Calculated properties

crystal; case; method; remark; log₁₀ of the equilibrium fractional surface coverage of the undissociated molecule at 250 °C, reactions excluded
amorphous SiO2 surface with an OH density of 4.1 nm⁻²; "ZrCl4 adsorbed on a full inhibitor layer of (dimethylamino)trimethylsilane (bound by SiMe3(NMe2) + H* → SiC3H9* + C2H7N; 2.8 per nm²), 1.45 nm² cell, gas at 10 Pa"; transition-state theory on r2SCAN+rVV10; "not checked against measurements; one patch of a glass that a learned potential made; the slab has a lower form; with estimated vibrations"; -7.9